{"formula": "dissociative electron attachment to gas-phase GeF(NH2) producing GeF⁻ and NH2", "xc": "B2GP-PLYP-D3(BJ)//ωB97X-D3(BJ)", "remark": "not checked against measurements", "thermodynamic energy threshold E_thr at 0 K [eV]": 2.95}
{"formula": "rutile-structured TiO2 with 2 aluminum substituted for titanium and 1 missing oxygen atom per 16 formula units", "case": "epitaxial (101) film at a biaxial strain of -1%, most stable of the arrangements tested, P1 structure, in the ideal rutile frame", "xc": "r2SCAN+rVV10", "remark": "not checked against measurements; the rutile cell can't hold a distortion that may lower it; for one orientation of the dopants", "lattice constant a [Å]": 4.544, "lattice parameter b [Å]": 4.523, "c lattice parameter [Å]": 2.948, "V per formula unit [Å3]": 30.29, "max. cell-angle deviation from 90° [deg]": 1.1}